## Sr₂CaGa₃Si₃H₃ in R3
DFT-PBEsol results
remark: doubtful: the gap is so narrow that the bands may be inverted
directionally averaged hole effective mass (harmonic mean): 0.372 m₀

## SnPtSe₄, two-dimensional structure, on the lattice of SnPtS4
DFT-PBE results
directionally averaged hole effective mass (harmonic mean): 0.367 m₀